First-principles data

crystal  space group  case  functional  remark  ¹⁷⁷Hf isotropic hyperfine parameter a$_{iso}$ [MHz]  dipolar ¹⁷⁷Hf hyperfine coupling constant T (A∥ = a$_{iso}$ + 2T) [MHz]
monoclinic HfO$_2$  P2$_1$/c, No. 14  titanium substituting for hafnium paired with silicon substituting for hafnium, charge -1, spin 1/2, about C1 symmetry, nucleus: Hf with 7 O at 2.06 to 2.24 Å, 3.34 Å from the atom with the most spin  HSE06  hardly checked against measurements for such a metal; the isotropic part lacks core polarization  4.50  -0.15